Calculated properties

* AgAl₃As₂Se₂ in P-4m2, #115, P_Se defect, on 1 of 8 sublattice sites: HSE06 (remark: doubtful: a missing or small moment may come from starting with too little spin, or none) calculated largest energy gap near the Fermi level 1.548 eV, total spin magnetic moment of the cell 0.000 Bohr magnetons, max. atomic spin moment m_s 0.000 Bohr magnetons
* GaSI in Pmn2₁, #31: r2SCAN+D4 calculated largest energy gap near the Fermi level 1.460 eV, calculated occupied-unoccupied gap 1.460 eV
* SrSnS₃ in Cmcm, #63, Srᵢ× defect, supercell of 30 atoms: TASK calculated largest energy gap near the Fermi level 0.816 eV, calculated occupied-unoccupied gap 0.000 eV
* Ti₃SiO₈ in Pm, #6: MS0 calculated largest energy gap near the Fermi level 3.146 eV, calculated occupied-unoccupied gap 3.146 eV
* CdZn₆Se₃Te₄ in Cm, #8, S_Te defect (site 2 of 4), on 1 of 12 sublattice sites: B1WC calculated largest energy gap near the Fermi level 1.370 eV, calculated occupied-unoccupied gap 1.370 eV
* alpha-quartz SiO2 in P3121, neutral O vacancy, 27-atom cell: r2SCANh calculated largest energy gap near the Fermi level 6.859 eV, calculated occupied-unoccupied gap 6.859 eV; vs measured: undoped SiO2 (quartz, P3121): band gap = 9.0 eV (approximate)
* Ga₃BN₃P in P3m1, #156, V_Ga× defect (site 1 of 3), supercell of 32 atoms: PBEsol (remark: doubtful: the moment doesn't fit the electron count, so bands are partly filled on this k-mesh) calculated largest energy gap near the Fermi level 0.596 eV, calculated occupied-unoccupied gap 0.000 eV
* K₆CuSi₂O₈ in P-1, #2: DD-PBE0 calculated largest energy gap near the Fermi level 6.068 eV, calculated occupied-unoccupied gap 6.068 eV, max. atomic spin moment m_s 0.746 Bohr magnetons
* Mg₃CdZn₂Se₆ in Cm, #8: DD-RSH-CAM calculated largest energy gap near the Fermi level 3.309 eV, calculated occupied-unoccupied gap 3.309 eV
* Sr₄GeTeI₂ in P2/m, #10, I_Te× defect, supercell of 32 atoms: r2SCAN+rVV10 calculated largest energy gap near the Fermi level 0.222 eV, calculated occupied-unoccupied gap 0.000 eV
* hexagonal Ga₂S₃, Sb_Ga defect (site 1 of 2), on 1 of 12 sublattice sites: HSE06 calculated largest energy gap near the Fermi level 2.693 eV, calculated occupied-unoccupied gap 2.693 eV; vs measured: undoped Ga2S3 (Cc): band gap = 3.2 eV
* Ga₂Al₃PAs₄ in R3m, #160: HSE06 calculated largest energy gap near the Fermi level 1.961 eV, calculated occupied-unoccupied gap 1.961 eV
* PbCd₂Te₃ in Pmn2₁, #31: r2SCAN calculated largest energy gap near the Fermi level 1.554 eV, calculated occupied-unoccupied gap 1.554 eV
* ZnCrAlS₄ in Imma, #74, Ga_Al defect, on 1 of 4 sublattice sites: r2SCAN+rVV10 calculated largest energy gap near the Fermi level 1.439 eV, calculated occupied-unoccupied gap 1.439 eV
* BaO₃ in Aea2, #41, P_O defect (5-fold site), 4.17% P doping: HSE06 calculated largest energy gap near the Fermi level 1.992 eV, calculated occupied-unoccupied gap 1.992 eV, total spin magnetic moment of the cell 1 Bohr magnetons, max. atomic spin moment m_s 0.113 Bohr magnetons
* Al₆PAs₅ in P-4m2, #115, V_As× defect (site 1 of 3), supercell of 48 atoms: PBEsol+D3 (remark: doubtful) calculated largest energy gap near the Fermi level 0.748 eV
* Ag₂B₂S₃Se in C2, #5, Te_S defect (site 2 of 2), on 1 of 12 sublattice sites: DSH calculated largest energy gap near the Fermi level 2.692 eV, calculated occupied-unoccupied gap 2.692 eV
* monoclinic BaCO₃, Ge_C defect, on 1 of 8 sublattice sites: HSE06 calculated largest energy gap near the Fermi level 4.732 eV, calculated occupied-unoccupied gap 4.732 eV
* MgAl₂GeN₄ in Pm, #6: LDA calculated largest energy gap near the Fermi level 2.291 eV, calculated occupied-unoccupied gap 2.291 eV
* CsPbIrH₆ in P3m1, #156: HSE06 calculated largest energy gap near the Fermi level 2.933 eV, calculated occupied-unoccupied gap 2.933 eV
* CdSb₆S₈I₄ in P-1, #2, V_Sb× defect (site 3 of 3), supercell of 38 atoms: r2SCAN (remark: doubtful: this method may have relaxed the cell to another structure than the given one) calculated largest energy gap near the Fermi level 1.118 eV, calculated occupied-unoccupied gap 0.000 eV
* Cd₂Zn₅S₇ in Cm, #8, Au_Cd defect (site 1 of 2), on 1 of 4 sublattice sites: HSE06 calculated largest energy gap near the Fermi level 2.100 eV, calculated occupied-unoccupied gap 0.000 eV
* Ga₅Al₂N₇ in Imm2, #44, O_N defect (site 2 of 4), 14.3% O doping: HSE06 calculated largest energy gap near the Fermi level 2.130 eV, calculated occupied-unoccupied gap 0.000 eV
* TiMoSTe₃ in P3m1, #156: HSE06 calculated largest energy gap near the Fermi level 0.368 eV, calculated occupied-unoccupied gap 0.368 eV